According to PBEsol, α-cesium fluorosulfite (-2% isotropic strain within the (001) plane) has a theoretical smallest direct gap of 4.625 eV.

According to PBE, Mn1 Nb2 P1 (No. 82) has a largest spin moment on one atom of 1.470 μB.

According to MACE-MPA-0 (machine-learned potential), Ba2SnTiO6 (Fm-3m) has an energy relative to the P4/mmm structure of -7.97 meV/atom.

According to PBEsol, Ba1 O6 Pb1 Ti2 (No. 25) (keeping the BaPbZr2O6 lattice) has a hole mass (harmonic mean over directions) of 1.256 m_e.